Relaxed structures from a DFT study of an O vacancy holding one H in amorphous In-Ga-Sn oxide (In:Ga:Sn = 1:1:1)

They can include metastable forms and reference structures, such as a clean host or a free molecule. Learned potentials proposed many of the starting structures, and made any amorphous part.

A periodic cell (Ga19In19O95Sn19), relaxed in r2SCAN:
152
Lattice="12.5492 0 0 0 12.5492 0 0 0 12.5492" pbc="T T T"
O 7.775 9.458 0.108
Ga 10.399 6.578 0.179
In 9.36 0.034 0.283
Sn 3.976 5.443 0.361
O 12.521 9.702 0.401
O 2.702 10.741 0.398
O 3.481 3.551 0.501
O 11.561 0.165 0.649
O 12.262 6.573 0.599
In 6.243 10.746 0.594
O 2.24 1.202 0.839
O 9.247 2.027 0.923
In 0.093 1.861 0.999
O 6.101 2.268 0.959
O 4.803 12.509 1.034
Sn 3.574 8.884 1.058
Ga 7.014 3.838 1.302
O 0.867 3.9 1.312
Sn 9.273 8.927 1.366
Ga 11.763 11.052 1.39
O 7.614 12.174 1.442
O 9.076 6.88 1.524
O 3.73 6.967 1.529
Ga 0.29 8.096 1.499
Ga 3.008 12.192 1.471
O 5.58 4.984 1.721
O 9.951 10.806 1.65
O 5.039 9.785 2.077
O 1.83 8.868 2.291
Sn 6.067 0.921 2.443
In 2.814 2.876 2.39
O 11.253 2.865 2.407
O 8.446 4.202 2.424
O 11.244 8.424 2.502
Ga 9.456 2.306 2.805
Sn 12.151 4.614 2.752
O 8.102 9.49 2.935
O 0.043 11.156 3.024
Ga 8.835 5.853 3.058
Ga 8.42 11.554 3.137
O 4.313 1.581 3.248
O 0.615 6.368 3.19
O 3.023 11.516 3.18
O 9.762 0.395 3.283
O 7.556 1.956 3.297
O 1.475 1.574 3.353
Ga 5.014 5.217 3.466
O 3.276 4.566 3.592
O 10.627 5.687 3.578
O 6.549 11.913 3.675
Sn 1.635 10.117 3.92
In 5.107 10.544 4.097
Sn 11.655 7.375 4.222
O 5.224 6.788 4.346
O 8.002 6.837 4.386
In 11.345 12.114 4.372
O 0.412 3.984 4.457
O 6.29 4.351 4.514
In 3.062 0.535 4.678
O 9.492 2.981 4.739
O 3.451 9.442 4.746
Sn 8.274 8.864 4.837
O 9.061 10.866 4.83
Ga 0.812 2.283 4.918
In 1.867 5.436 4.904
O 0.407 8.798 4.882
Sn 7.472 2.826 5.114
O 11.877 1.341 5.323
O 10.14 8.055 5.379
O 6.309 9.156 5.372
O 1.38 11.533 5.365
Sn 4.385 7.901 5.721
O 6.154 1.593 5.765
O 2.304 1.998 5.942
In 6.814 5.85 5.926
O 0.027 6.34 5.865
O 2.554 7.11 5.904
O 4.407 11.957 5.86
Ga 10.548 2.311 6.105
O 11.239 11.307 6.305
Ga 1.006 7.998 6.54
O 7.747 4.021 6.708
O 9.334 1.072 6.792
Sn 9.213 11.46 6.792
O 1.623 4.471 6.905
O 5.045 6.394 6.998
O 8.588 9.351 6.958
Ga 0.407 11.105 7.035
O 7.188 11.618 6.987
In 3.263 10.745 7.226
Sn 5.728 0.469 7.286
O 4.511 9.069 7.343
O 1.52 9.587 7.296
O 11.57 3.248 7.413
Sn 9.82 7.671 7.398
O 8.054 6.691 7.472
Sn 12.427 5.204 7.586
O 11.934 7.939 7.615
In 6.463 9.77 7.663
In 2.674 2.907 7.794
O 10.49 5.771 7.831
O 1.752 12.209 7.864
O 4.508 1.925 8.087
Ga 3.823 6.113 8.331
In 8.704 4.778 8.357
O 4.898 11.52 8.439
O 1.96 6.614 8.524
O 6.938 1.357 8.821
O 3.978 4.344 8.831
O 12.042 10.595 8.76
O 9.349 11.687 8.785
In 9.047 1.326 8.877
Ga 5.465 3.197 9.131
Ga 11.838 8.821 9.176
O 11.186 0.988 9.297
O 1.363 2.05 9.305
O 9.998 8.502 9.284
O 6.88 4.455 9.406
Sn 11.965 2.792 9.509
O 9.772 3.299 9.574
O 0.064 4.693 9.573
O 4.12 7.451 9.705
O 6.576 9.414 9.722
Sn 1.902 0.117 9.774
O 2.62 10.595 10.024
Sn 11.018 11.71 10.005
Sn 2.205 7.238 10.401
O 0.543 8.476 10.413
In 4.653 11.016 10.456
Ga 6.793 1.044 10.702
O 7.382 7.142 10.713
Ga 5.665 7.961 10.691
O 3.539 0.424 10.813
O 5.589 2.453 10.846
In 8.559 9.021 10.755
O 0.413 11.87 10.933
O 8.614 1.233 11.037
Ga 6.883 5.391 11.017
O 6.282 11.963 11.318
O 9.87 11.034 11.413
O 5.239 6.023 11.543
Sn 1.357 10.092 11.539
O 12.039 2.768 11.583
O 2.221 5.616 11.594
In 9.512 3.213 11.79
In 0.268 4.805 11.916
O 10.621 4.995 11.925
O 4.944 9.298 11.898
O 10.095 8.271 12.133
O 2.332 8.353 12.074
O 7.753 4.341 12.208
In 4.26 1.751 12.292

A periodic cell (Ga19HIn19O94Sn19, charge +1), relaxed in r2SCAN:
152
Lattice="12.5492 0 0 0 12.5492 0 0 0 12.5492" pbc="T T T"
O 7.732 9.455 0.117
Ga 10.394 6.581 0.156
In 9.343 0.032 0.288
Sn 3.999 5.423 0.396
O 12.509 9.683 0.437
O 3.486 3.534 0.5
O 2.708 10.727 0.455
O 11.538 0.134 0.649
O 12.256 6.584 0.575
In 6.2 10.757 0.583
O 2.2 1.196 0.845
O 9.243 2.034 0.914
O 6.126 2.251 0.912
In 0.061 1.844 0.98
O 4.784 12.518 1.039
Sn 3.588 8.854 1.105
Ga 7.019 3.823 1.293
O 0.85 3.884 1.34
Sn 9.24 8.919 1.355
Ga 11.748 11.033 1.416
O 7.591 12.164 1.426
O 9.077 6.879 1.515
Ga 0.293 8.07 1.517
Ga 2.995 12.209 1.489
O 3.753 6.94 1.578
O 5.585 4.955 1.743
O 9.934 10.787 1.655
O 5.041 9.784 2.102
O 1.83 8.851 2.319
Sn 6.074 0.933 2.419
O 11.251 2.821 2.435
In 2.783 2.891 2.374
O 8.455 4.203 2.407
O 11.231 8.415 2.499
Ga 9.425 2.326 2.791
Sn 12.127 4.578 2.785
O 8.088 9.477 2.948
Ga 8.815 5.857 3.049
O 0.036 11.191 3.054
Ga 8.372 11.526 3.123
O 9.686 0.401 3.231
O 4.337 1.637 3.214
O 0.583 6.347 3.21
O 3.024 11.543 3.202
O 7.528 2 3.285
O 1.517 1.566 3.398
Ga 5.01 5.215 3.485
O 3.27 4.56 3.604
O 10.601 5.665 3.589
O 6.536 11.929 3.669
Sn 1.639 10.138 3.899
In 5.11 10.55 4.109
Sn 11.605 7.362 4.209
In 11.234 12.148 4.31
O 5.223 6.794 4.356
O 7.999 6.844 4.384
O 0.389 3.962 4.497
O 6.294 4.373 4.539
In 3.152 0.617 4.66
O 9.491 2.955 4.742
O 0.384 8.81 4.837
O 3.437 9.453 4.77
O 9.045 10.874 4.824
Ga 0.814 2.259 4.945
In 1.858 5.403 4.914
Sn 8.283 8.857 4.857
Sn 7.47 2.84 5.12
O 11.88 1.307 5.349
O 10.14 8.046 5.42
O 6.311 9.158 5.408
O 1.51 11.462 5.444
Sn 4.382 7.902 5.726
O 6.154 1.605 5.765
O 4.446 11.986 5.821
In 6.826 5.866 5.949
O 12.546 6.349 5.896
O 2.548 7.094 5.898
O 2.293 1.974 5.988
Ga 10.553 2.311 6.118
O 11.223 11.33 6.228
Ga 0.969 7.96 6.401
O 7.775 4.037 6.711
O 9.347 1.065 6.815
Sn 9.2 11.468 6.788
O 1.629 4.489 6.934
O 5.042 6.424 7.026
O 8.604 9.374 6.979
Ga 0.371 11.31 6.957
O 7.18 11.625 6.99
In 3.238 10.788 7.111
Sn 5.739 0.494 7.299
O 4.445 9.098 7.336
O 11.561 3.261 7.431
O 1.448 9.524 7.356
O 8.098 6.7 7.473
Sn 9.853 7.727 7.476
Sn 12.444 5.215 7.651
O 11.89 8.027 7.664
In 6.418 9.791 7.653
In 2.666 2.909 7.827
O 1.774 12.198 7.879
O 10.528 5.831 7.959
O 4.526 1.967 8.083
Ga 3.783 6.134 8.331
In 8.728 4.784 8.363
O 4.855 11.539 8.401
O 1.91 6.643 8.579
O 12.044 10.722 8.644
O 6.95 1.333 8.827
Ga 0.275 9.1 8.762
O 9.358 11.638 8.784
In 9.051 1.296 8.901
O 3.947 4.373 8.854
Ga 5.45 3.242 9.139
H 9.614 8.493 9.236
O 11.173 0.954 9.346
O 1.345 2.015 9.313
O 6.879 4.477 9.399
Sn 11.95 2.764 9.528
O 9.77 3.283 9.579
O 0.095 4.648 9.613
O 4.092 7.458 9.72
O 6.505 9.439 9.72
Sn 1.884 0.094 9.802
O 2.586 10.572 10.049
Sn 11.008 11.653 10.023
O 0.621 8.519 10.402
In 4.65 10.991 10.411
Sn 2.228 7.195 10.489
Ga 6.775 1.046 10.704
O 7.355 7.166 10.704
Ga 5.634 7.96 10.712
O 3.526 0.398 10.823
O 5.574 2.46 10.832
In 8.505 9.054 10.764
O 0.389 11.812 10.942
O 8.598 1.217 11.048
Ga 6.875 5.408 11.013
O 6.249 11.962 11.308
O 9.819 10.994 11.405
O 12.028 2.75 11.601
O 2.227 5.576 11.648
O 5.23 6.034 11.559
Sn 1.378 10.083 11.624
In 9.491 3.215 11.783
In 0.255 4.785 11.936
O 10.616 4.985 11.929
O 4.909 9.289 11.914
O 10.045 8.262 12.089
O 7.745 4.357 12.202
O 2.305 8.314 12.167
In 4.257 1.741 12.281

A periodic cell (Ga19HIn19O94Sn19, charge +1), relaxed in HSE06:
152
Lattice="12.5492 0 0 0 12.5492 0 0 0 12.5492" pbc="T T T"
O 7.74 9.47 0.092
Ga 10.419 6.59 0.176
In 9.357 0.043 0.284
Sn 3.989 5.432 0.403
O 12.521 9.726 0.413
O 3.475 3.548 0.519
O 12.283 6.633 0.534
O 2.703 10.743 0.457
In 6.208 10.768 0.563
O 11.549 0.154 0.669
O 2.196 1.21 0.873
O 9.27 2.041 0.906
O 6.12 2.273 0.919
In 0.062 1.863 0.967
O 4.78 12.547 1.029
Sn 3.588 8.878 1.092
Ga 6.998 3.849 1.307
Sn 9.231 8.933 1.33
O 0.824 3.885 1.379
Ga 11.755 11.051 1.42
O 7.6 12.167 1.409
O 9.101 6.904 1.529
O 3.764 6.97 1.545
Ga 0.29 8.125 1.467
Ga 3 12.218 1.495
O 9.948 10.777 1.639
O 5.555 4.962 1.76
O 5.038 9.811 2.073
O 1.826 8.862 2.298
Sn 6.08 0.938 2.4
In 2.792 2.89 2.388
O 8.425 4.219 2.427
O 11.25 2.791 2.463
O 11.262 8.404 2.488
Ga 9.42 2.303 2.791
Sn 12.118 4.526 2.852
O 8.114 9.484 2.943
Ga 8.818 5.871 3.05
O 0.026 11.175 3.072
Ga 8.361 11.523 3.121
O 9.682 0.377 3.23
O 4.36 1.644 3.213
O 3.01 11.552 3.206
O 7.526 1.995 3.281
O 0.58 6.275 3.255
O 1.565 1.574 3.438
Ga 4.993 5.208 3.504
O 3.258 4.551 3.629
O 10.603 5.662 3.581
O 6.521 11.921 3.628
Sn 1.646 10.127 3.894
In 5.119 10.537 4.099
Sn 11.624 7.352 4.187
In 11.219 12.125 4.315
O 5.219 6.78 4.378
O 7.993 6.852 4.384
O 0.37 3.923 4.56
O 6.27 4.365 4.559
In 3.195 0.63 4.655
O 9.476 2.917 4.75
O 3.457 9.419 4.704
O 0.407 8.778 4.826
Sn 8.291 8.859 4.848
O 9.024 10.876 4.836
In 1.839 5.385 4.931
Ga 0.83 2.222 4.981
Sn 7.461 2.848 5.109
O 11.878 1.28 5.337
O 10.144 8.029 5.386
O 6.327 9.162 5.391
O 1.533 11.402 5.467
Sn 4.362 7.899 5.717
O 6.21 1.571 5.777
O 4.454 11.98 5.813
In 6.816 5.875 5.943
O 12.535 6.342 5.919
O 2.543 7.079 5.895
O 2.308 1.935 6.019
Ga 10.548 2.271 6.113
O 11.217 11.313 6.225
Ga 0.965 7.943 6.407
O 7.772 4.048 6.69
O 9.366 1.036 6.843
Sn 9.199 11.454 6.798
O 1.612 4.473 6.943
O 5.049 6.46 7.035
O 8.619 9.356 6.963
Ga 0.365 11.266 6.957
O 7.184 11.607 7.019
In 3.225 10.809 7.104
Sn 5.755 0.49 7.309
O 4.439 9.133 7.288
O 11.535 3.227 7.432
Sn 9.845 7.703 7.438
O 1.432 9.498 7.37
O 8.098 6.69 7.462
Sn 12.398 5.15 7.613
In 6.414 9.78 7.632
O 11.849 8.036 7.661
In 2.68 2.915 7.826
O 10.508 5.81 7.922
O 1.752 12.171 7.888
O 4.554 1.987 8.061
In 8.718 4.771 8.345
Ga 3.797 6.151 8.341
O 4.835 11.561 8.399
O 1.95 6.655 8.6
O 12.036 10.712 8.653
O 6.966 1.311 8.83
O 3.958 4.38 8.832
Ga 0.244 9.08 8.765
O 9.383 11.642 8.78
In 9.06 1.288 8.918
Ga 5.447 3.252 9.143
H 9.588 8.481 9.231
O 1.338 2.011 9.28
O 11.163 0.972 9.408
O 6.89 4.468 9.407
Sn 11.958 2.77 9.547
O 9.766 3.29 9.596
O 0.063 4.653 9.578
O 4.106 7.471 9.733
O 6.53 9.433 9.686
Sn 1.875 0.106 9.791
Sn 11.018 11.657 10.021
O 2.598 10.606 10.058
O 0.651 8.536 10.398
In 4.635 11.036 10.406
Sn 2.243 7.207 10.492
Ga 6.772 1.05 10.699
O 7.32 7.17 10.729
Ga 5.634 8.002 10.695
In 8.501 9.019 10.745
O 3.496 0.437 10.823
O 5.561 2.449 10.824
O 0.399 11.818 10.925
Ga 6.846 5.411 11.014
O 8.584 1.236 11.056
O 6.229 11.973 11.304
O 9.838 11.033 11.407
O 5.196 5.992 11.547
O 12.118 2.777 11.597
Sn 1.395 10.104 11.609
O 2.217 5.601 11.66
In 9.446 3.24 11.785
O 4.915 9.325 11.894
In 0.266 4.798 11.975
O 10.631 4.962 12.008
O 2.326 8.346 12.146
O 10.031 8.254 12.084
O 7.725 4.38 12.214
In 4.246 1.763 12.285

A periodic cell (Ga19In19O95Sn19), relaxed in HSE06:
152
Lattice="12.5492 0 0 0 12.5492 0 0 0 12.5492" pbc="T T T"
O 7.784 9.468 0.085
Ga 10.424 6.583 0.206
In 9.374 0.048 0.286
Sn 3.963 5.443 0.372
O 12.528 9.741 0.383
O 2.696 10.755 0.386
O 3.459 3.56 0.534
O 12.289 6.627 0.556
In 6.253 10.756 0.562
O 11.572 0.186 0.677
O 2.234 1.212 0.866
O 9.266 2.037 0.915
In 0.096 1.88 0.985
O 6.085 2.291 0.971
Sn 3.571 8.91 1.034
O 4.797 12.537 1.017
Ga 6.989 3.862 1.32
Sn 9.265 8.941 1.345
O 0.833 3.901 1.357
Ga 11.769 11.071 1.398
O 7.617 12.175 1.422
O 9.099 6.904 1.542
O 3.748 7.002 1.484
Ga 0.285 8.146 1.456
Ga 3.012 12.199 1.469
O 9.963 10.795 1.637
O 5.547 4.99 1.744
O 5.038 9.809 2.035
O 1.827 8.878 2.269
Sn 6.065 0.924 2.426
O 11.25 2.827 2.439
In 2.829 2.867 2.419
O 8.41 4.221 2.446
O 11.27 8.41 2.494
Ga 9.446 2.281 2.805
Sn 12.137 4.554 2.828
O 8.129 9.497 2.935
O 0.027 11.14 3.047
Ga 8.835 5.868 3.062
Ga 8.4 11.547 3.132
O 0.606 6.294 3.231
O 3.015 11.514 3.172
O 9.743 0.372 3.271
O 4.329 1.571 3.256
O 7.542 1.959 3.291
O 1.516 1.575 3.393
Ga 4.996 5.216 3.491
O 3.265 4.556 3.623
O 10.625 5.681 3.575
O 6.532 11.904 3.636
Sn 1.643 10.109 3.914
In 5.122 10.518 4.078
Sn 11.671 7.362 4.204
O 5.217 6.785 4.366
O 7.997 6.848 4.389
In 11.304 12.086 4.369
O 0.388 3.942 4.53
O 6.265 4.353 4.543
In 3.083 0.522 4.678
O 9.475 2.938 4.741
O 3.471 9.413 4.691
Sn 8.292 8.867 4.833
O 9.053 10.875 4.839
In 1.848 5.418 4.924
O 0.432 8.768 4.861
Ga 0.821 2.239 4.955
Sn 7.462 2.84 5.102
O 11.868 1.305 5.308
O 10.147 8.037 5.354
O 6.335 9.164 5.353
O 1.427 11.492 5.378
Sn 4.365 7.897 5.72
O 6.217 1.568 5.787
In 6.815 5.866 5.928
O 0.018 6.333 5.886
O 2.549 7.096 5.905
O 4.42 11.952 5.859
O 2.31 1.954 5.974
Ga 10.543 2.272 6.097
O 11.241 11.29 6.298
Ga 1 7.988 6.538
O 7.765 4.042 6.682
O 9.355 1.045 6.822
Sn 9.217 11.451 6.803
O 1.616 4.457 6.915
O 8.611 9.344 6.94
O 5.059 6.428 7.011
Ga 0.409 11.08 7.03
O 7.196 11.606 7.013
In 3.258 10.763 7.219
Sn 5.741 0.461 7.295
O 4.52 9.101 7.301
O 1.531 9.574 7.29
O 11.541 3.219 7.409
Sn 9.835 7.666 7.378
Sn 12.392 5.139 7.549
O 8.074 6.688 7.464
O 11.913 7.984 7.587
In 6.472 9.761 7.637
In 2.69 2.908 7.792
O 10.49 5.768 7.812
O 1.735 12.19 7.872
O 4.533 1.936 8.07
In 8.709 4.774 8.338
Ga 3.844 6.124 8.346
O 4.881 11.534 8.446
O 2.003 6.62 8.547
O 6.952 1.341 8.823
O 3.995 4.345 8.803
O 12.036 10.594 8.769
O 9.375 11.693 8.781
In 9.055 1.323 8.894
Ga 5.467 3.199 9.131
Ga 11.835 8.817 9.171
O 1.352 2.049 9.271
O 10 8.475 9.278
O 11.175 1.011 9.358
O 6.899 4.439 9.407
Sn 11.97 2.802 9.53
O 0.039 4.695 9.534
O 9.77 3.311 9.591
O 4.133 7.465 9.719
O 6.647 9.382 9.669
Sn 1.876 0.133 9.764
O 2.607 10.633 10.025
Sn 11.024 11.716 10.003
Sn 2.214 7.241 10.408
O 0.562 8.492 10.394
In 4.603 11.091 10.466
Ga 6.79 1.047 10.696
Ga 5.67 8.02 10.651
In 8.555 8.965 10.741
O 3.493 0.467 10.815
O 5.573 2.439 10.839
O 7.329 7.135 10.763
O 0.412 11.879 10.922
O 8.599 1.254 11.044
Ga 6.839 5.378 11.015
O 6.258 11.972 11.305
O 9.893 11.081 11.421
O 5.176 5.925 11.504
Sn 1.357 10.108 11.52
O 12.13 2.795 11.58
O 2.202 5.637 11.611
In 9.46 3.239 11.791
O 4.947 9.346 11.856
In 0.277 4.815 11.965
O 10.634 4.967 12.011
O 2.346 8.386 12.047
O 10.08 8.258 12.13
O 7.727 4.358 12.222
In 4.243 1.778 12.297

A periodic cell (Ga19HIn19O94Sn19, net moment 1 μB), relaxed in r2SCAN:
152
Lattice="12.5492 0 0 0 12.5492 0 0 0 12.5492" pbc="T T T"
Ga 10.34 6.55 0.149
O 7.791 9.486 0.167
In 9.385 0.011 0.27
Sn 3.977 5.373 0.37
O 0.002 9.65 0.364
O 2.72 10.774 0.362
O 11.568 0.123 0.566
O 3.428 3.505 0.625
O 12.205 6.56 0.552
In 6.269 10.772 0.664
O 2.14 1.189 0.914
In 0.024 1.871 0.921
O 9.284 2.003 0.92
O 6.104 2.275 1.008
O 4.767 12.542 1.04
Sn 3.594 8.905 1.069
O 0.806 3.901 1.226
Ga 7.029 3.843 1.289
Ga 11.78 11.012 1.33
O 3.876 6.99 1.44
Sn 9.288 8.905 1.411
O 9.061 6.857 1.52
Ga 0.3 8.022 1.514
Ga 2.969 12.204 1.496
O 7.641 12.201 1.468
O 9.966 10.797 1.599
O 5.611 4.996 1.713
O 5.035 9.801 2.095
O 1.851 8.854 2.27
O 11.266 2.852 2.412
O 8.448 4.162 2.434
Sn 6.033 0.934 2.484
In 2.741 2.83 2.472
O 11.226 8.437 2.467
Sn 12.145 4.638 2.674
Ga 9.473 2.289 2.812
O 8.076 9.489 2.908
O 0.098 11.145 2.928
Ga 8.824 5.822 3.055
O 0.59 6.438 3.067
Ga 8.445 11.602 3.146
O 3.032 11.509 3.206
O 9.85 0.382 3.307
O 4.283 1.558 3.3
O 7.591 1.863 3.342
Ga 5.018 5.197 3.449
O 1.472 1.523 3.495
O 10.625 5.678 3.542
O 3.269 4.583 3.562
O 6.508 11.9 3.664
Sn 1.635 10.107 3.904
In 5.05 10.568 4.124
Sn 11.631 7.379 4.184
O 0.503 4.01 4.326
In 11.567 12.226 4.332
O 5.198 6.745 4.377
O 7.986 6.821 4.372
O 6.292 4.304 4.478
O 9.478 2.993 4.732
O 3.424 9.42 4.748
In 3.025 0.523 4.754
Sn 8.198 8.87 4.8
O 8.95 10.852 4.811
In 1.876 5.462 4.88
O 0.379 8.814 4.867
Ga 0.84 2.372 5.015
Sn 7.458 2.778 5.127
O 10.104 8.082 5.316
O 1.225 11.591 5.277
O 11.901 1.427 5.386
O 6.239 9.156 5.35
O 12.541 6.346 5.736
Sn 4.403 7.911 5.747
O 6.067 1.626 5.806
In 6.792 5.805 5.89
O 2.571 7.104 5.89
O 2.343 2.053 6.003
O 4.322 11.922 5.976
Ga 10.52 2.353 6.113
O 11.204 11.357 6.23
Ga 1.052 7.985 6.481
O 7.725 3.988 6.696
Sn 9.19 11.495 6.71
O 9.29 1.098 6.768
O 1.546 4.501 6.885
O 8.504 9.373 6.924
O 5.127 6.448 7.019
Ga 0.372 11.099 6.968
O 7.162 11.665 6.968
O 1.51 9.606 7.208
Sn 5.677 0.463 7.315
Sn 9.712 7.633 7.295
O 11.538 3.296 7.403
O 4.529 9.059 7.404
O 7.977 6.654 7.459
In 3.261 10.711 7.471
Sn 12.407 5.331 7.596
O 10.425 5.741 7.749
In 6.468 9.818 7.673
In 2.709 3.008 7.813
O 12.4 7.472 7.878
O 1.689 12.198 7.856
O 4.435 1.814 8.206
In 8.687 4.736 8.34
Ga 4.115 6.113 8.486
O 2.298 6.519 8.628
O 11.96 10.426 8.619
O 4.977 11.475 8.562
O 4.147 4.293 8.723
O 9.345 11.648 8.718
O 6.934 1.385 8.835
In 9.051 1.295 8.86
O 11.216 0.944 9.225
Ga 5.533 3.103 9.16
Ga 11.935 8.664 9.152
O 1.343 2.11 9.284
Sn 11.921 2.809 9.44
O 6.941 4.395 9.425
O 9.772 3.252 9.549
O 0.039 4.715 9.566
Sn 1.841 0.196 9.746
H 10.395 8.564 9.698
O 6.915 9.384 9.675
O 4.357 7.454 9.873
Sn 11.038 11.64 9.881
O 2.627 10.654 9.969
Sn 2.362 7.209 10.447
O 0.694 8.468 10.38
In 4.55 11.203 10.616
Ga 6.839 1.019 10.729
Ga 5.843 8.185 10.69
O 0.376 11.804 10.827
O 3.418 0.498 10.891
O 5.614 2.376 10.883
In 8.657 9.201 10.86
O 8.662 1.181 11.027
Ga 6.816 5.325 11.043
O 7.299 7.104 10.982
O 5.042 5.318 11.33
O 9.884 11.004 11.325
O 6.321 11.954 11.357
O 11.965 2.759 11.526
Sn 1.38 10.075 11.508
O 2.197 5.631 11.674
In 9.531 3.189 11.775
In 0.229 4.824 11.841
O 10.58 5.011 11.83
O 5.015 9.438 11.875
O 10.08 8.267 12.131
O 2.443 8.394 12.052
O 7.789 4.312 12.212
In 4.266 1.805 12.346

A periodic cell (Ga19HIn19O94Sn19, net moment 1 μB), relaxed in HSE06:
152
Lattice="12.5492 0 0 0 12.5492 0 0 0 12.5492" pbc="T T T"
Ga 10.364 6.578 0.151
O 7.787 9.501 0.165
In 9.397 0.025 0.277
Sn 3.965 5.369 0.367
O 0.017 9.684 0.353
O 2.71 10.78 0.368
O 12.23 6.631 0.482
O 11.573 0.144 0.579
O 3.405 3.509 0.647
In 6.264 10.785 0.646
O 2.128 1.198 0.937
In 0.022 1.892 0.905
O 9.3 2.013 0.92
O 4.757 0.019 1.032
O 6.087 2.291 1.017
Sn 3.587 8.918 1.059
O 0.751 3.917 1.234
Ga 7.011 3.859 1.297
Ga 11.789 11.032 1.329
O 3.896 7.01 1.386
Sn 9.287 8.92 1.397
O 9.086 6.884 1.525
Ga 0.295 8.06 1.482
Ga 2.967 12.211 1.496
O 7.642 12.201 1.456
O 9.98 10.793 1.563
O 5.576 4.989 1.728
O 5.027 9.817 2.067
O 1.849 8.854 2.261
O 11.268 2.818 2.443
Sn 6.033 0.937 2.47
In 2.773 2.817 2.495
O 8.412 4.184 2.456
O 11.239 8.431 2.459
Sn 12.131 4.593 2.729
Ga 9.47 2.262 2.818
O 8.111 9.505 2.913
O 0.082 11.138 2.944
Ga 8.822 5.843 3.049
O 0.57 6.388 3.074
O 3.025 11.509 3.203
Ga 8.417 11.595 3.151
O 9.833 0.353 3.301
O 4.304 1.551 3.315
O 7.579 1.87 3.333
O 1.515 1.531 3.522
Ga 4.998 5.194 3.466
O 10.619 5.674 3.534
O 3.253 4.574 3.587
O 6.489 11.894 3.631
Sn 1.635 10.106 3.901
In 5.05 10.554 4.104
Sn 11.641 7.369 4.167
In 11.537 12.204 4.335
O 0.488 3.985 4.373
O 5.188 6.74 4.389
O 7.976 6.835 4.37
O 6.26 4.302 4.505
O 9.467 2.945 4.739
O 3.432 9.412 4.725
In 3.04 0.518 4.761
Sn 8.2 8.873 4.8
O 8.924 10.86 4.828
In 1.853 5.453 4.893
O 0.395 8.793 4.85
Ga 0.846 2.342 5.035
Sn 7.45 2.793 5.11
O 10.105 8.068 5.292
O 6.241 9.157 5.319
O 1.24 11.572 5.277
O 11.896 1.404 5.369
O 12.53 6.344 5.737
Sn 4.397 7.915 5.742
O 6.137 1.592 5.821
In 6.787 5.814 5.889
O 2.574 7.096 5.88
O 2.341 2.029 6.03
O 4.331 11.93 5.976
Ga 10.523 2.324 6.12
O 11.202 11.339 6.224
Ga 1.057 7.976 6.475
O 7.742 4.003 6.668
Sn 9.19 11.487 6.718
O 9.322 1.069 6.803
O 1.537 4.505 6.903
O 8.497 9.352 6.906
O 5.136 6.476 7.026
Ga 0.38 11.085 6.958
O 7.168 11.649 7
O 1.526 9.6 7.191
Sn 5.695 0.461 7.327
Sn 9.714 7.617 7.27
O 11.529 3.279 7.41
O 7.992 6.637 7.445
O 4.543 9.082 7.378
In 3.267 10.723 7.451
Sn 12.396 5.324 7.597
In 6.477 9.809 7.67
In 2.71 3.009 7.815
O 10.425 5.735 7.754
O 12.424 7.455 7.88
O 1.688 12.179 7.865
O 4.467 1.837 8.182
In 8.684 4.723 8.326
Ga 4.12 6.121 8.488
O 2.318 6.534 8.647
O 11.97 10.419 8.612
O 4.963 11.487 8.561
O 4.145 4.299 8.702
O 9.37 11.632 8.712
O 6.956 1.356 8.842
In 9.063 1.28 8.882
Ga 11.957 8.653 9.144
Ga 5.522 3.116 9.17
O 11.208 0.948 9.27
O 1.332 2.098 9.262
Sn 11.918 2.812 9.445
O 6.945 4.387 9.424
O 9.767 3.251 9.558
O 0.021 4.714 9.561
Sn 1.831 0.196 9.742
H 10.414 8.556 9.689
O 6.949 9.36 9.659
O 4.37 7.43 9.903
Sn 11.054 11.631 9.866
O 2.626 10.681 9.981
O 0.722 8.486 10.368
Sn 2.37 7.213 10.457
In 4.535 11.237 10.611
Ga 6.841 1.015 10.724
Ga 5.849 8.206 10.696
O 0.377 11.799 10.812
O 3.391 0.522 10.892
O 5.599 2.35 10.871
In 8.664 9.255 10.866
O 8.656 1.188 11.041
Ga 6.793 5.319 11.044
O 7.256 7.09 11.011
O 5.025 5.226 11.34
O 9.887 11.033 11.306
O 6.307 11.958 11.351
O 11.99 2.778 11.518
Sn 1.391 10.086 11.499
O 2.19 5.644 11.681
In 9.512 3.205 11.778
In 0.222 4.839 11.857
O 10.586 5.001 11.899
O 5.015 9.472 11.852
O 2.459 8.419 12.035
O 10.054 8.281 12.119
O 7.771 4.31 12.216
In 4.256 1.827 12.344
